First-principles data

formula, symmetry, case, functional, average outward relaxation of the first-neighbor shell around the defect [Å], largest displacement of a host atom [Å]
Sn2Ge3SiN8, "Cm, No. 8", "point defect V_N⁰ (site 5 of 6), calculated in a cell of 28 atoms", DFT (PBEsol), -0.008, 0.294
GeSiO4, "P-421m, No. 113", "point defect V_Ge⁰, calculated in a cell of 24 atoms", DFT (PBEsol), 0.079, 0.106
MoZnBa2O6, "Fm-3m, No. 225", "point defect V_Zn⁰, calculated in a cell of 40 atoms", r2SCAN meta-GGA, 0.058, 0.061
NbScC2, "R-3m, No. 166", "point defect V_Nb⁰, -0.5% biaxial strain in the (0001) plane (cubic {111}), 28-atom supercell", DFT (PBE), 0.110, 0.120
Al3GaEu2, "R-3m, No. 166", "point defect Ga_Al⁰, calculated in a cell of 24 atoms", DFT (PBEsol), 0.010, 0.029
wurtzite HgTe, P63mc, "neutral Hg vacancy, 36-atom cell", r2SCAN meta-GGA, -0.256, 0.265
AlInSc2O6, "R3, No. 146", "point defect V_Sc⁰ (site 1 of 2), calculated in a cell of 40 atoms", DFT (PBEsol), 0.193, 0.403
HgCdSSe, "Pmm2, No. 25", "point defect Se_Hg⁰, calculated in a cell of 32 atoms", DFT (PBE), -0.031, 0.578
Al4GaYN6, "Cm, No. 8", "point defect V_N⁰ (site 1 of 6), calculated in a cell of 36 atoms", DFT (PBEsol), -0.110, 0.166
LiCaN, Pnma, "neutral Ca-on-Li antisite, 24-atom cell", r2SCAN meta-GGA, 0.104, 0.191
Hf4CN3, "Pm-3m, No. 221", "point defect V_C⁰, calculated in a cell of 32 atoms", r2SCAN meta-GGA, 0.056, 0.056
TiZrBr3Cl3, "P31m, No. 157", "point defect V_Cl⁰, calculated in a cell of 24 atoms", PBE+D3(BJ), 0.226, 0.255